First-principles data

Q: What does GGA-PBEsol give for copper(II) metavanadate [P$\bar{1}$] (-1% uniaxial deformation along [001])?
A: The computed E$_g$ is 0.53 eV.

Q: What does HSE give for Ag$_2$BaGeSSe$_3$ [Cm] (-1.5% uniaxial deformation along [100])?
A: The computed E$_g$ is 1.10 eV.

Q: What does r²SCAN give for AlCuTi [Imma]?
A: The computed E$_g$ is 0.00 eV.

Task: estimate the PBEsol+D3 result for MgCa$_4$SrO$_6$ [C2/m].
Answer: computed E$_g$ 3.67 eV